Simulation summary

Crystal, Case, Theory, Remark, Result
beta-silicon nitride, "carbon at the nitrogen position, -1 charged defects on the threefold-axis N site (2c), 1×10^20 per cm³, phonon scattering by free carriers not included, mean over crystal directions", r²SCAN + T-matrix and Boltzmann transport, this method missed its lab check on dopants that give free carriers; the defect's scattering is probably a little low; the change in the bonds probably reaches beyond the atoms calculated; this method makes the pure crystal's conductivity far too high; a defect's relative effect may be much too large, reduction of the lattice thermal conductivity at 300 K 12 %
amorphous HfO₂ with a surface OH density of 6.7 nm⁻², "surface O atom (bonded to 3 Hf, and to Al of the adsorbate; 2.9 Å below the adsorbate-free surface's top heavy atom) beside intact adsorbed AlMe2(OiPr), 0.84 nm⁻² coverage", PBEsol ΔSCF on r²SCAN+rVV10 geometries, "its lab check passed, but had no case like this; one small patch, and a learned potential made the glass", "core-level O 1s binding energy (from the vacuum level of the adsorbate-free surface, calibrated to one measured line) 535.30 eV; core-level O 1s binding-energy shift (relative to the substrate's own line) 0.79 eV"